First-principles data

With DFT (r2SCAN), we obtain for Cd4 S5 Zn1 (R3m) (remark: without LO-TO splitting) a highest-frequency Γ mode without LO–TO splitting of 326 1/cm.